Calculated properties

According to r2SCAN, Pd4BaSb4 [I4/m, #87] has a D_calc of 8.52 g/cm³, an energy relative to competing phases of 99 meV/atom, an energy of cohesion of 3.75 eV atom⁻¹ and a density of states at the Fermi level of 0.46 per eV per atom. According to r2SCAN, Cu3Ba2NaS5 [C2/m, #12] has a D_calc of 4.59 g/cm³, an energy relative to competing phases of 34 meV/atom and an energy of cohesion of 4.07 eV atom⁻¹.